First-principles data

Formula & Symmetry & Case & Functional & Remark & Result \\
\hline
HfZrO4 & Pc & La on Zr's site next to Ti on Hf's site, polar orthorhombic phase, Hf and Zr in alternate (001) planes, charge -1, atom: O with 2 Hf at 2.10 to 2.23 Å, 1 Zr at 2.17 Å and 1 La at 2.44 Å, 2.4 Å from the defect & HSE06 ΔSCF on r2SCAN geometries & such values missed their lab check & core-level O 1s binding-energy shift (relative to the same site in the perfect crystal) -0.47 eV; core-level O 1s binding-energy shift (relative to the mean over O's sites in the perfect crystal) -0.24 eV \\
a-InGaZnO (In:Ga:Zn = 2:3:1) & - & O atom (neighbours Ga at 1.84 Å (which has 4 O), Ga at 1.86 Å (4 O), Zn at 2.01 Å (5 O)), no defects, quench #3 & HSE06 ΔSCF on r2SCAN geometries & not checked against measurements; a learned potential made the glass & core-level O 1s binding-energy shift (relative to its element's mean in the defect-free film) -0.03 eV \\
monoclinic HfO₂ & - & W_Hf–Sn_Hf complex, charge +2, atom: O with 1 W at 2.04 Å, 1 Sn at 2.09 Å and 1 Hf at 2.14 Å, 2.0 Å from the defect & HSE06 ΔSCF on r2SCAN geometries & such values missed their lab check & core-level O 1s binding-energy shift (relative to the same site in the perfect crystal) 1.00 eV; core-level O 1s binding-energy shift (relative to the mean over O's sites in the perfect crystal) 0.74 eV \\
a-InGaZnO (In:Ga:Zn = 1:3:6) & - & O atom (neighbours Zn at 1.95 Å (which has 4 O), Zn at 1.97 Å (4 O), In at 2.14 Å (5 O), In at 2.28 Å (4 O); 3.15 Å from the defect) at an O vacancy (charge 0; the missing O was bonded to 3 In and 1 Zn; nearest metals In at 2.0 Å, Zn at 2.4 Å, In at 2.5 Å, In at 2.5 Å and In at 3.0 Å) & HSE06 ΔSCF on r2SCAN geometries & not checked against measurements; a learned potential made the glass; it may ionize in a larger cell & core-level O 1s binding-energy shift (relative to its element's mean in the defect-free film) -0.60 eV \\
Si(110), with one H on each top Si atom & - & O atom (in CH3O2; bonded to H and C) of reacted HCOOH (turned into CH3O2 (with H from the slab, on Si)), coverage 0.80 per nm² & r2SCAN ΔSCF on r2SCAN+rVV10 geometries & not checked against measurements; other products may be lower & core-level O 1s binding-energy shift (relative to O bonded to H and C in gaseous HCOOH) -2.97 eV; initial-state part of the O 1s shift (relative to O bonded to H and C in gaseous HCOOH) -1.09 eV; final-state (screening) part of the O 1s shift (relative to O bonded to H and C in gaseous HCOOH) -1.88 eV \\
amorphous-Al₂O₃/bixbyite-In₂O₃(001) stack & - & O atom (bonded to 3 Al at 1.73 to 1.94 Å; 2.1 Å from the defect's centre; 2.4 Å into the amorphous Al2O3 from the interface) at an O vacancy (charge +2; 1.9 Å into the amorphous Al2O3 from the interface) in a stack & PBEsol ΔSCF on HSE06 geometries & atoms' shifts narrowly missed their lab check; one small model of the interface; includes a wider rearrangement of the stack; includes this model's interface dipole & core-level O 1s binding-energy shift (relative to the mean line inside the bixbyite In2O3 without the defect) 1.43 eV; initial-state part of the O 1s shift (relative to the mean line inside the bixbyite In2O3 without the defect) 0.01 eV; final-state (screening) part of the O 1s shift (relative to the mean line inside the bixbyite In2O3 without the defect) 1.42 eV \\
amorphous gallium-zinc oxide (2:1 Ga:Zn) & - & O atom (neighbours Ga at 1.85 Å (which has 4 O), Ga at 1.88 Å (5 O), Ga at 1.93 Å (4 O); 2.61 Å from the defect) at an O vacancy (charge 0; the missing O was bonded to 2 Ga and 1 Zn; nearest metals Ga at 1.4 Å, Zn at 1.7 Å, Ga at 1.8 Å, Zn at 3.3 Å and Ga at 3.5 Å) & LAK ΔSCF on r2SCAN geometries & not checked against measurements; a learned potential made the glass & core-level O 1s binding-energy shift (relative to its element's mean in the defect-free film) 0.03 eV \\
a-ZrO₂ on a-Al₂O₃ & - & O atom (bonded to 3 Zr at 2.05 to 2.11 Å; 2.3 Å from the defect's centre; 1.6 Å into the amorphous ZrO2 from the interface) at an O vacancy (charge -1; spin moment 1 μB; 1.9 Å into the amorphous ZrO2 from the interface) in a stack & r2SCAN ΔSCF on HSE06 geometries & atoms' shifts narrowly missed their lab check; one small model of the interface; the mean of any spin-split line & core-level O 1s binding-energy shift (relative to the mean line inside the amorphous ZrO2 without the defect) -0.02 eV \\
α-cristobalite SiO₂(101) slab with single (Q3) silanols at a coverage of 4.9 nm⁻² & - & O atom (in a molecule with no bond to the surface; bonded to H and C; accepting 2 H bonds from O, donating an H bond to O) of intact adsorbed tBuOH, surface coverage 0.61 nm⁻² & r2SCAN ΔSCF on r2SCAN+rVV10 geometries & not checked against measurements & core-level O 1s binding-energy shift (relative to O bonded to H and C in gaseous tBuOH) 0.16 eV; initial-state part of the O 1s shift (relative to O bonded to H and C in gaseous tBuOH) 1.36 eV; final-state (screening) part of the O 1s shift (relative to O bonded to H and C in gaseous tBuOH) -1.20 eV \\
monoclinic ZrO2(010) between TiN(001) electrodes with 5.5 more O per nm² & - & added O atom (bonded to 1 Ti at 1.75 Å and 2 Zr at 2.30 to 2.38 Å; 2.5 Å into the monoclinic ZrO2(010) from the electrode's outer plane) at interstitial O (2.5 Å into the monoclinic ZrO2(010) from the electrode's outer plane) in a stack & LAK ΔSCF on r2SCAN geometries & atoms' shifts narrowly missed their lab check; one small model of the interface; includes a wider rearrangement of the stack; atoms move off their sites; the shift's zero is unsure by a few tenths of an eV & core-level O 1s binding-energy shift (relative to the mean line 3 to 5.5 Å from the metal in the monoclinic ZrO2(010) without the defect) -0.83 eV \\
bare Cu(110) & - & O atom (in OH; bonded to H, and to 2 Cu of the surface) of the adsorbed product of the step H2O → OH* + H* (H2O dissociates at a bond to H), coverage 0.93 per nm² & r2SCAN ΔSCF on r2SCAN+rVV10 geometries & not checked against measurements; the product may have lower forms & core-level O 1s binding-energy shift (relative to O bonded to 2 H in gaseous H2O, after adding the adsorbate-free surface's work function) -4.97 eV; initial-state part of the O 1s shift (relative to O bonded to 2 H in gaseous H2O, after adding the adsorbate-free surface's work function) -0.10 eV; final-state (screening) part of the O 1s shift (relative to O bonded to 2 H in gaseous H2O, after adding the adsorbate-free surface's work function) -4.87 eV \\
amorphous Al2O3 on amorphous InGaZn4O7 & - & O atom (bonded to 2 Al at 1.75 to 1.84 Å and 1 In at 2.23 Å; 1.3 Å into the amorphous Al2O3 from the interface) in a stack & r2SCAN ΔSCF on HSE06 geometries & atoms' shifts narrowly missed their lab check; one small model of the interface & core-level O 1s binding-energy shift (relative to the mean line inside the amorphous Al2O3) -0.34 eV \\
a-InGaZnO (In:Ga:Zn = 3:2:1) & - & O atom (of a hydroxyl; neighbours Ga at 1.96 Å (which has 5 O), In at 2.21 Å (5 O), In at 2.46 Å (6 O); H at 0.974 Å; 0.97 Å from the defect) at an O vacancy holding two H (charge +2; as one H on metal and a hydroxyl; the missing O was bonded to 2 In and 2 Ga; nearest metals Ga at 1.7 Å, In at 2.3 Å, In at 2.4 Å, Ga at 2.6 Å and In at 3.5 Å) & HSE06 ΔSCF on r2SCAN geometries & a learned potential made the glass; without the cell's charged background, about 0.2 eV higher per unit of positive charge & core-level O 1s binding-energy shift (relative to its element's mean in the defect-free film) 1.52 eV \\
amorphous indium-gallium oxide (1:1 In:Ga) & - & O atom (neighbours Ga at 1.85 Å (which has 4 O), Ga at 1.88 Å (5 O), In at 2.00 Å (5 O); 2.44 Å from the defect) at interstitial H (charge -1; as H on metal; nearest metals Ga at 1.8 Å, In at 2.1 Å, In at 2.3 Å, In at 3.0 Å and Ga at 3.3 Å) & HSE06 ΔSCF on r2SCAN geometries & not checked against measurements; a learned potential made the glass; usually not the lowest form at this charge; without the cell's charged background, about 0.2 eV higher per unit of positive charge & core-level O 1s binding-energy shift (relative to its element's mean in the defect-free film) -0.56 eV \\
hydroxylated hexagonal La2O3(0001), with 10.0 OH per nm² & - & surface O atom (bonded to 4 La; 3.1 Å below the adsorbate-free surface's top heavy atom) beside intact adsorbed HCOOH, coverage 0.83 per nm² & HSE06 ΔSCF on r2SCAN+rVV10 geometries & its lab check passed, but had no case like this; one of several forms of this termination; the surface is metastable, as it has a lower form; the substrate's O line converged slowly; at best metastable, as a reacted form is lower; a bond of the surface opens; a little less sure, as it converged slowly & core-level O 1s binding-energy shift (relative to the substrate's own line) -0.28 eV \\
orthorhombic Hf0.5Zr0.5O2(100) on amorphous SiO2 & - & O atom (bonded to 1 Si at 1.62 Å, 1 Hf at 2.10 Å and 1 Zr at 2.42 Å; 3.1 Å from the defect's centre; at the interface) at an O vacancy with added 2 H (charge 0; 0.9 Å into the orthorhombic Hf0.5Zr0.5O2 from the interface) in a stack & HSE06 ΔSCF & atoms' shifts narrowly missed their lab check; one small model of the interface; the alloy is an ordered stand-in & core-level O 1s binding-energy shift (relative to the same atom without the defect) -0.29 eV \\
Hf0.5Zr0.5O2/SiO2 on Si(001) & - & O atom (bonded to 1 Zr at 2.07 Å and 2 Hf at 2.17 to 2.19 Å; 4.1 Å from the defect's centre; 4.3 Å into the amorphous Hf0.5Zr0.5O2 from the SiO2/Hf0.5Zr0.5O2 interface nearest the channel's upper face) at interstitial H (charge -1; 4.7 Å into the amorphous Hf0.5Zr0.5O2 from the SiO2/Hf0.5Zr0.5O2 interface nearest the channel's lower face) in a stack & PBEsol ΔSCF on HSE06 geometries & atoms' shifts narrowly missed their lab check; one small model of the interface; without the defect, a final state kept from drawing electrons into an empty level & core-level O 1s binding-energy shift (relative to the same atom without the defect) -0.10 eV; initial-state part of the O 1s shift (relative to the same atom without the defect) -0.07 eV; final-state (screening) part of the O 1s shift (relative to the same atom without the defect) -0.03 eV \\
amorphous gallium-zinc oxide (1:2 Ga:Zn) & - & O atom (neighbours Ga at 1.91 Å (which has 4 O), Zn at 1.94 Å (4 O), Zn at 1.99 Å (3 O), Zn at 2.04 Å (4 O); 2.54 Å from the defect) at interstitial H (charge -1; as H on metal; nearest metals Zn at 1.7 Å, Zn at 1.7 Å, Zn at 2.6 Å, Ga at 2.7 Å and Zn at 2.7 Å) & HSE06 ΔSCF on r2SCAN geometries & not checked against measurements; a learned potential made the glass; usually not the lowest form at this charge; without the cell's charged background, about 0.2 eV higher per unit of positive charge & core-level O 1s binding-energy shift (relative to its element's mean in the defect-free film) -0.18 eV \\
Ga₂O₃ in the amorphous phase & - & O atom (neighbours Ga at 1.81 Å (which has 4 O), Ga at 1.84 Å (4 O), Ga at 1.95 Å (4 O)), no defects, quench #7 & r2SCAN ΔSCF & not checked against measurements; a learned potential made the glass & core-level O 1s binding-energy shift (relative to its element's mean in the defect-free film) 0.70 eV \\
pair of (001) TiN electrodes separated by amorphous HfO₂ and amorphous SiO₂ (stack enriched in O by 1.7 atoms/nm²) & - & O atom (bonded to 2 Hf at 2.05 to 2.14 Å and 1 Ti at 2.06 Å; 2.8 Å from the defect's centre; 2.1 Å into the amorphous HfO2 from the electrode's outer plane) at an N vacancy (in the electrode's outer plane against the amorphous HfO2) in a stack & PBEsol ΔSCF on r2SCAN geometries & atoms' shifts narrowly missed their lab check; one small model of the interface; the stack has a lower, rebuilt form; the shift's zero is unsure by a few tenths of an eV & core-level O 1s binding-energy shift (relative to the mean line 3 to 5.5 Å from the metal in the amorphous HfO2 without the defect) -0.67 eV; initial-state part of the O 1s shift (relative to the mean line 3 to 5.5 Å from the metal in the amorphous HfO2 without the defect) -0.31 eV; final-state (screening) part of the O 1s shift (relative to the mean line 3 to 5.5 Å from the metal in the amorphous HfO2 without the defect) -0.36 eV \\
amorphous indium-gallium oxide (1:5 In:Ga) & - & O atom (neighbours Ga at 1.85 Å (which has 3 O), Ga at 1.86 Å (4 O), Ga at 1.97 Å (5 O); 2.76 Å from the defect) at interstitial H (charge -1; as H on metal; nearest metals Ga at 1.6 Å, In at 2.3 Å, Ga at 3.0 Å, In at 3.1 Å and Ga at 3.2 Å) & LAK ΔSCF on r2SCAN geometries & not checked against measurements; a learned potential made the glass; usually not the lowest form at this charge; without the cell's charged background, about 0.2 eV higher per unit of positive charge & core-level O 1s binding-energy shift (relative to its element's mean in the defect-free film) 0.19 eV \\
a-HfO₂ on a-In₃GaZn₂O₈ & - & O atom (bonded to 3 Hf at 2.06 to 2.18 Å; 2.5 Å from the defect's centre; 0.8 Å into the amorphous HfO2 from the interface) at N on O's site with added H (charge 0; 0.9 Å into the amorphous In3GaZn2O8 from the interface) in a stack & HSE06 ΔSCF & atoms' shifts narrowly missed their lab check; one small model of the interface & core-level O 1s binding-energy shift (relative to the same atom without the defect) -0.03 eV \\
Al2O3 on Si(001) & - & O atom (bonded to 2 Si at 1.65 Å with an angle of 149°; 3.5 Å from the defect's centre; 0.2 Å into the Si from the interface) at an O vacancy (charge 0; 2.8 Å into the amorphous Al2O3 from the interface) in a stack & HSE06 ΔSCF & atoms' shifts narrowly missed their lab check; one small model of the interface; includes this model's interface dipole & core-level O 1s binding-energy shift (relative to the mean line inside the amorphous Al2O3 without the defect) -0.37 eV \\
amorphous In-Ga oxide (In:Ga = 3:1) & - & O atom (of a hydroxyl; neighbours In at 2.17 Å (which has 6 O), In at 2.20 Å (6 O); H at 0.972 Å; 0.97 Å from the defect) at interstitial H (charge -1; as a hydroxyl; nearest metals In at 2.4 Å, In at 2.6 Å, In at 2.8 Å, In at 2.8 Å and In at 3.5 Å) & HSE06 ΔSCF on r2SCAN geometries & a learned potential made the glass; it may ionize in a larger cell; metals trap two of the electrons, and in HSE06 such forms are almost never as stable as charge +1; includes a lasting rearrangement of the glass; without the cell's charged background, about 0.2 eV higher per unit of positive charge & core-level O 1s binding-energy shift (relative to its element's mean in the defect-free film) 1.39 eV \\
uncovered (111) face of aluminum & - & O atom (in C5H7CuO2; bonded to C, and to Al of the surface) of the adsorbed product of the step Cu(acac)2 → Cu(acac)* + acac*, surface coverage 0.91 nm⁻² & r2SCAN ΔSCF on r2SCAN+rVV10 geometries & not checked against measurements; the product may have lower forms & core-level O 1s binding-energy shift (relative to O bonded to 2 H in gaseous H2O, after adding the adsorbate-free surface's work function) -3.80 eV; initial-state part of the O 1s shift (relative to O bonded to 2 H in gaseous H2O, after adding the adsorbate-free surface's work function) 1.14 eV; final-state (screening) part of the O 1s shift (relative to O bonded to 2 H in gaseous H2O, after adding the adsorbate-free surface's work function) -4.94 eV \\
monoclinic ZrO₂ & - & Sc_Zr–Nb_Zr complex, charge 0, atom: O with 1 Nb at 1.88 Å, 1 Sc at 2.17 Å and 1 Zr at 2.22 Å, 1.9 Å from the defect & r2SCAN ΔSCF & such values missed their lab check & core-level O 1s binding-energy shift (relative to the same site in the perfect crystal) 0.39 eV; core-level O 1s binding-energy shift (relative to the mean over O's sites in the perfect crystal) 0.16 eV; initial-state part of the O 1s shift (relative to the same site in the perfect crystal) 0.60 eV; final-state (screening) part of the O 1s shift (relative to the same site in the perfect crystal) -0.21 eV \\
amorphous indium-zinc oxide (1:3 In:Zn) & - & hydroxyl's O at interstitial H (charge +1) & LAK ΔSCF on r2SCAN geometries & a learned potential made the glass; without the cell's charged background, about 0.2 eV higher per unit of positive charge; some sites include a lasting rearrangement of the glass & core-level O 1s binding-energy shift (relative to its element's mean in the defect-free film, mean over 31 sites) 1.60 eV; core-level O 1s binding-energy shift (relative to its element's mean in the defect-free film, lowest of 31 sites) 0.91 eV; core-level O 1s binding-energy shift (relative to its element's mean in the defect-free film, highest of 31 sites) 2.73 eV; core-level O 1s binding-energy shift (relative to its element's mean in the defect-free film, mean over the 6 sites where it's bonded to 2 In and 1 Zn) 1.55 eV; core-level O 1s binding-energy shift (relative to its element's mean in the defect-free film, mean over the 4 sites where it's bonded to 1 In and 1 Zn) 1.02 eV; core-level O 1s binding-energy shift (relative to its element's mean in the defect-free film, mean over the 8 sites where it's bonded to 1 In and 2 Zn) 1.88 eV \\
a-InGaZnO (In:Ga:Zn = 2:1:3) & - & O atom (neighbours Zn at 1.99 Å (which has 4 O), In at 2.12 Å (4 O), In at 2.19 Å (6 O), In at 2.29 Å (5 O); 2.43 Å from the defect) at an O vacancy holding one H (charge +1; as H on metal; the missing O was bonded to 4 In; nearest metals In at 2.1 Å, In at 2.2 Å, In at 2.4 Å, In at 2.7 Å and Zn at 3.0 Å) & HSE06 ΔSCF on r2SCAN geometries & not checked against measurements; a learned potential made the glass; without the cell's charged background, about 0.2 eV higher per unit of positive charge & core-level O 1s binding-energy shift (relative to its element's mean in the defect-free film) 0.41 eV \\
uncovered (0001) face of titanium & - & O atom (in C2H3O; bonded to C, and to 3 Ti of the surface) of reacted acetic acid (split into C2H3O (on Ti) and OH (on Ti)), surface coverage 0.84 nm⁻² & r2SCAN ΔSCF on r2SCAN+rVV10 geometries & not checked against measurements; other products may be lower & core-level O 1s binding-energy shift (relative to O bonded to C in gaseous AcOH, after adding the adsorbate-free surface's work function) -1.43 eV; initial-state part of the O 1s shift (relative to O bonded to C in gaseous AcOH, after adding the adsorbate-free surface's work function) 2.59 eV; final-state (screening) part of the O 1s shift (relative to O bonded to C in gaseous AcOH, after adding the adsorbate-free surface's work function) -4.02 eV \\
amorphous Ga-Zn oxide (Ga:Zn = 1:5) & - & O atom (neighbours Zn at 1.92 Å (which has 4 O), Zn at 1.96 Å (4 O), Zn at 1.96 Å (4 O), Zn at 2.00 Å (4 O)), defect-free, quenched sample 7 & r2SCAN ΔSCF & not checked against measurements; a learned potential made the glass & core-level O 1s binding-energy shift (relative to its element's mean in the defect-free film) 0.12 eV \\
amorphous indium-zinc oxide (2:1 In:Zn) & - & O atom (neighbours Zn at 1.96 Å (which has 4 O), Zn at 2.01 Å (4 O), Zn at 2.09 Å (3 O), In at 2.11 Å (5 O); 2.73 Å from the defect) at an O vacancy holding one H (charge -1; as H on metal; the missing O was bonded to 2 In and 2 Zn; nearest metals Zn at 1.8 Å, In at 1.8 Å, Zn at 2.3 Å, In at 2.3 Å and Zn at 3.3 Å) & LAK ΔSCF on r2SCAN geometries & not checked against measurements; a learned potential made the glass; the structure isn't a minimum in HSE06; it may ionize in a larger cell; metals trap two of the electrons, and in HSE06 such forms are almost never as stable as charge +1; without the cell's charged background, about 0.2 eV higher per unit of positive charge & core-level O 1s binding-energy shift (relative to its element's mean in the defect-free film) 0.05 eV \\
a-SiO₂ on a-InGaZnO₄ & - & O atom (bonded to 1 O at 1.43 Å and 1 Si at 1.65 Å with an angle of 107°; bonded to the added O; 1.2 Å into the amorphous SiO2 from the interface) at interstitial O (charge 0; 1.6 Å into the amorphous SiO2 from the interface) in a stack & r2SCAN ΔSCF on HSE06 geometries & atoms' shifts narrowly missed their lab check; one small model of the interface; a final state kept from drawing electrons into an empty level & core-level O 1s binding-energy shift (relative to the same atom without the defect) 1.29 eV \\